| formula | space group | method | average nearest-neighbor distance around Ru (CN = 8) [Å] |
|---|---|---|---|
| intermetallic Mn$_2$RuAl$_5$ | Imm2 | DFT-PBEsol | 2.538 |